First-principles data

PBE0 run on Ca4ZrTi3Si4O20 (P-1, #2) (remark: without LO-TO splitting) finished: highest optical phonon frequency at Γ = 1016 cm^-1
PBE0 run on RaF2 (Fm-3m, #225) (remark: without LO-TO splitting) finished: highest optical phonon frequency at Γ = 224 cm^-1